Simulation summary

ordered W₀.₇₅Mo₀.₂₅Se₂ [Imm2, orthorhombic] ((010) plane strained biaxially by -3%) was studied in PBE+D3(BJ), where its unit-cell edge length a equals 3.182 Å, its unit-cell parameter b equals 25.85 Å, its unit-cell parameter c equals 5.512 Å, its ρ_calc equals 9.370 g cm⁻³, its mean nearest-neighbour distance equals 2.517 Å and its shortest center-to-vertex distance in the Mo coordination polyhedron equals 2.512 Å.

GaInSeTe [Cm, monoclinic] ((100) plane strained biaxially by -0.75%) was studied in PBE+D3(BJ), where its unit-cell edge length a equals 16.87 Å, its unit-cell parameter b equals 4.026 Å, its unit-cell parameter c equals 6.910 Å, its ρ_calc equals 5.567 g cm⁻³, its mean nearest-neighbour distance equals 2.613 Å and its shortest center-to-vertex distance in the Se coordination polyhedron equals 2.512 Å.

VHf₂ [P3̄m1, trigonal] ((0001) plane strained biaxially by -1%) was studied in DFT (PBE), where its unit-cell edge length a equals 3.112 Å, its unit-cell parameter c equals 13.92 Å, its ρ_calc equals 11.60 g cm⁻³, its mean nearest-neighbour distance equals 2.804 Å, its shortest center-to-vertex distance in the Hf coordination polyhedron equals 2.851 Å and its longest Hf bond length in the first coordination shell equals 3.196 Å.

Within DFT (PBEsol), BAlN₂ [P4̄m2, tetragonal] ((001) plane strained biaxially by -1%) is found to have a unit-cell edge length a of 2.769 Å, a unit-cell parameter c of 4.162 Å, a ρ_calc of 3.425 g cm⁻³, a mean nearest-neighbour distance of 1.685 Å, a shortest center-to-vertex distance in the B coordination polyhedron of 1.632 Å and a longest B bond length in the first coordination shell of 1.632 Å.

Experimentally, unstrained NiCO3 (calcite type, R-3c) has a = 4.598, c = 14.723 Å (299 K, X-ray diffraction) and a density of 4.39 g/cm³. calcite-type NiCO₃ (uniaxial strain ε = +2% along [112̄0]) was studied in r2SCAN meta-GGA, where its unit-cell edge length a equals 4.602 Å, its unit-cell parameter c equals 14.52 Å, its ρ_calc equals 4.387 g cm⁻³, its mean nearest-neighbour distance equals 1.445 Å, its shortest center-to-vertex distance in the O coordination polyhedron equals 1.291 Å and its longest O bond length in the first coordination shell equals 1.292 Å.

ordered Cd₀.₅Hg₀.₅S [R3m, rhombohedral] was studied in DFT (PBE), where its unit-cell edge length a equals 4.223 Å, its unit-cell parameter c equals 20.63 Å, its ρ_calc equals 5.896 g cm⁻³ and its mean nearest-neighbour distance equals 2.579 Å.

Within r2SCAN meta-GGA, Sc₂YLaO₆ [Cm, monoclinic] (uniaxial strain ε = +0.75% along [100]) is found to have a unit-cell edge length a of 13.57 Å, a unit-cell parameter b of 3.481 Å, a unit-cell parameter c of 6.401 Å, a ρ_calc of 5.136 g cm⁻³, a mean nearest-neighbour distance of 2.108 Å and a shortest center-to-vertex distance in the Y coordination polyhedron of 2.219 Å.

GaSc₅YN₇ [Cm, monoclinic] ((001) plane strained biaxially by +2.4%) was studied in DFT (PBEsol), where its unit-cell edge length a equals 10.80 Å, its unit-cell parameter b equals 3.255 Å, its unit-cell parameter c equals 9.471 Å, its ρ_calc equals 4.831 g cm⁻³, its mean nearest-neighbour distance equals 2.200 Å and its shortest center-to-vertex distance in the Ga coordination polyhedron equals 2.103 Å.

Within DFT (PBE), Ta₃Zr₂HfN₆ [Pmm2, orthorhombic] ((010) plane strained biaxially by -0.5%) is found to have a unit-cell edge length a of 3.156 Å, a unit-cell parameter b of 4.502 Å, a unit-cell parameter c of 9.513 Å, a ρ_calc of 12.14 g cm⁻³, a mean nearest-neighbour distance of 2.219 Å and a shortest center-to-vertex distance in the Ta coordination polyhedron of 2.179 Å.

Within PBE+D3(BJ), Ga₃In₉Se₆TeS₅ [P31m, trigonal] ((0001) plane strained biaxially by -2%) is found to have a unit-cell edge length a of 6.647 Å, a unit-cell parameter c of 16.84 Å, a ρ_calc of 5.166 g cm⁻³, a mean nearest-neighbour distance of 2.550 Å, a shortest center-to-vertex distance in the Te coordination polyhedron of 2.794 Å and a longest Te bond length in the first coordination shell of 2.794 Å.

GaZn₃Ni₃Sb [Amm2, orthorhombic] (at 12 GPa) was studied in DFT (PBEsol), where its unit-cell edge length a equals 4.168 Å, its unit-cell parameter b equals 5.251 Å, its unit-cell parameter c equals 9.095 Å, its ρ_calc equals 9.405 g cm⁻³, its mean nearest-neighbour distance equals 2.473 Å and its shortest center-to-vertex distance in the Ga coordination polyhedron equals 2.456 Å.

Within DFT (PBE), Fe₂BiLaO₆ [R3, rhombohedral] ((0001) plane strained biaxially by +2%) is found to have a unit-cell edge length a of 5.730 Å, a unit-cell parameter c of 13.57 Å, a ρ_calc of 7.170 g cm⁻³, a mean nearest-neighbour distance of 2.063 Å, a shortest center-to-vertex distance in the Fe coordination polyhedron of 1.951 Å and a longest Fe bond length in the first coordination shell of 2.181 Å.

As measured, unstrained HfO2 (tetragonal, P42/nmc) has a density of 10.01 g/cm³ (high-temperature phase). Within DFT (PBE), cotunnite HfO2 [Pnma] (+1% biaxial strain in the (010) plane) is found to have a unit-cell edge length a of 5.609 Å, a unit-cell parameter b of 3.305 Å, a unit-cell parameter c of 6.569 Å, a ρ_calc of 11.48 g cm⁻³, a mean nearest-neighbour distance of 2.152 Å and a shortest center-to-vertex distance in the Hf coordination polyhedron of 2.141 Å.

Ga₃In₅Se₆S₂ [P3m1, trigonal] (uniaxial strain ε = -0.8% along [0001]) was studied in PBE+D3(BJ), where its unit-cell edge length a equals 3.895 Å, its unit-cell parameter c equals 32.42 Å, its ρ_calc equals 5.151 g cm⁻³, its mean nearest-neighbour distance equals 2.554 Å, its shortest center-to-vertex distance in the Ga coordination polyhedron equals 2.447 Å and its longest Ga bond length in the first coordination shell equals 2.619 Å.

LiAgH2O2 [Pma2] was studied in DFT (PBEsol), where its unit-cell edge length a equals 5.700 Å, its unit-cell parameter b equals 6.697 Å, its unit-cell parameter c equals 2.906 Å, its ρ_calc equals 4.455 g cm⁻³, its mean nearest-neighbour distance equals 1.338 Å and its shortest center-to-vertex distance in the Li coordination polyhedron equals 1.949 Å.

TaNb2C3 [P-3m1] (-1.6% biaxial strain in the (0001) plane) was studied in DFT (PBE), where its unit-cell edge length a equals 3.114 Å, its unit-cell parameter c equals 7.848 Å, its ρ_calc equals 10.15 g cm⁻³, its mean nearest-neighbour distance equals 2.218 Å, its shortest center-to-vertex distance in the Nb coordination polyhedron equals 2.219 Å and its longest Nb bond length in the first coordination shell equals 2.234 Å.